Simulation summary

compound; symmetry; case; theory; ⁶⁹Ga quadrupole coupling constant [MHz]; local spin population from Voronoi analysis [electrons]
wurtzite GaN; P63mc; In on Ga's site next to Mn on Ga's site, charge +2, spin 1, about C1 symmetry, nucleus: Ga with 4 N at 1.92 to 2.04 Å, 3.19 Å from the atom with the most spin; PBEsol on HSE06 geometries; 27.6; 0.010
beta-Ga2O3; C2/m; Zn on Ga's site next to Zr on Ga's site, charge +1, spin 1/2, on the Ga site with 4 O at a mean 1.84 Å and the Ga site with 6 O at a mean 2.00 Å, about C1 symmetry, nucleus: Ga with 4 O at 1.83 to 1.88 Å, 3.25 Å from the atom with the most spin; PBEsol on HSE06 geometries; 19.8; -0.001